Computed values

crystal; symmetry; system; theory; nearest-neighbor H-P distance (charge state +1) [Å]; nearest-neighbor H-Al distance (charge state -1) [Å]
ordered In0.5Al0.5P; P-4m2; H_i; r²SCAN; 1.40; 1.83